{"compound": "amorphous Zr₂Al₂O₇ with one added W atom", "system": "averaged over the lowest-energy site in each cell", "method": "HSE06 on r2SCAN geometries", "remark": "not checked against measurements; a learned potential made the glass", "(6+/5+) transition level above the valence band [eV]": 2.14, "(5+/4+) transition level above the valence band [eV]": 2.92, "(4+/2+) transition level above the valence band [eV]": 3.38, "(2+/1+) double donor level above the valence band [eV]": 3.81}
{"compound": "wz-ZnO:Li,Al with 25% Li and 25% Al as percentages of all cation sites", "system": "fully relaxed, one Zn₂₄Li₁₂Al₁₂O₄₈ SQS, uniform switching through the layered hexagonal (P6_3/mmc) structure", "method": "DFT-LDA", "remark": "the same calculation in r2SCAN+rVV10 missed its lab check; real films switch at far lower fields", "intrinsic coercive field from the maximum slope of the switching path, forward [MV/cm]": 13.7, "intrinsic Ec from the steepest slope of the path (backward) [MV/cm]": 14.2}
{"compound": "amorphous indium zinc oxide with an atomic In:Zn ratio of 2:1", "system": "Zn atom (bonded to 5 O; 3.50 Å from the defect) at an O vacancy with one H 2.8 Å away (charge -1; as H on metal; the missing O was bonded to 3 In; the metals nearest to the vacant site are In at 1.4 Å, Zn at 2.0 Å, Zn at 2.4 Å, In at 2.5 Å and Zn at 3.2 Å)", "method": "LAK on r2SCAN geometries", "remark": "such values missed their lab check; a learned potential made the glass; the structure isn't a minimum in HSE06; it may ionize in a larger cell; metals trap two of the electrons, and in HSE06 such forms are almost never as stable as charge +1", "QCC C_Q for Zn-67 [MHz]": -19.0}
{"compound": "monoclinic HfO2", "space_group": "P21/c", "system": "Zr on Hf's site next to Zr on Hf's site, charge -1, spin 1/2, about C1 symmetry, nucleus: Hf with 7 O at 2.05 to 2.24 Å, 3.43 Å from the atom with the most spin", "method": "PBEsol on HSE06 geometries", "remark": "hardly checked against measurements for such a metal; the isotropic part lacks core polarization", "¹⁷⁷Hf isotropic hyperfine parameter a_iso [MHz]": 15.1, "axial part (A∥ − A_iso)/2 of the ¹⁷⁷Hf hyperfine tensor [MHz]": -0.90}